First-principles data

bare Cu(111) versus methylated amorphous SiO2 (a model of SiOCH), with 2.8 Si-CH3 and 1.4 OH per nm², initial uptake of bis(ethylcyclopentadienyl)ruthenium after the inhibitor 2,2,6,6-tetramethyl-3,5-heptanedione (enol) (100 Pa; a full layer wherever it stays), precursor at 10 Pa / transition-state theory on optB88-vdW//r²SCAN+rVV10 (no better than guessing on published processes) (remark: r2SCAN+rVV10 missed its lab check on sticking probabilities; first steps on ideal surfaces, not a film's selectivity; one patch of a glass that a learned potential made; the limits are for a further step that takes 1 s or no time; the slab may have a lower form; this approach missed its lab check on selectivity; uptake on Cu(111) may be too high; uptake on SiOCH may be too high) / lower bound on log10(r_uptake on Cu(111) / r_uptake on SiOCH) at 150 °C: 2.7 / lower bound on log10(r_uptake on Cu(111) / r_uptake on SiOCH) at 350 °C: 7.6 / upper limit of log10 of the uptake rate on Cu(111) over that on SiOCH at 150 °C: 6.4 / upper limit of log10 of the uptake rate on Cu(111) over that on SiOCH at 350 °C: 10.4